First-principles data

Crystal	Symmetry	System	Theory	Remark	Result
Ti₂Sn₃S₄Se₆	P3m1	-	rVV10	-	a 3.734 Å; c lattice constant 29.89 Å; density 4.849 g/cm3; mean nearest-neighbour (NN) spacing 2.636 Å
YZnPO	R-3m	+6.75% [1-100]/[11-20] shear strain	PET-MAD-S 1.6+D3(BJ) (machine-learned potential)	-	minimum optical phonon frequency ω_min at the Γ point (imaginary modes negative) 86.68 cm⁻¹
Lu3SeP2	Immm	-	r2SCAN	-	minimum optical phonon frequency ω_min at the Γ point (imaginary modes negative) 82.68 cm⁻¹
Ir₄Mg₃In₅ intermetallic	P-43m	-	PBEsol	-	minimum optical phonon frequency ω_min at the Γ point (imaginary modes negative) 70.39 cm⁻¹
SnGePb4	P3m1	-	LDA	-	enthalpy of formation 0.2 eV per atom
NaLaAuAs	F-43m	-	PBEsol	doubtful	ε(0) 68
In₃AlSb₃As	Cm	-	PBE0	-	calculated min. direct gap 1.260 eV
PSe₂S₃F	P1	-	RPA@r2SCAN	doubtful: it includes the strain energy of another functional's geometry	enthalpy of formation -0.4 eV per atom
copper indium aluminum selenide (CuIn₄AlSe₈)	P-42m	-	MS2	-	calculated energy gap 0.6 eV
CaAc2O4	I4/mmm	-	r2SCAN	-	density 7.783 g/cm3; mean nearest-neighbour (NN) spacing 2.245 Å; a 4.296 Å; c lattice constant 12.91 Å; ⟨d⟩ from the Ca site to its 4 NNs 2.148 Å
YRhPO	P4/nmm	-	SevenNet-l3i5 (machine-learned potential)	-	minimum optical phonon frequency ω_min at the Γ point (imaginary modes negative) -71.27 cm⁻¹
hafnium ruthenium germanide (HfRu₂Ge)	P4/mmm	-	MS2	-	enthalpy of formation -0.7 eV per atom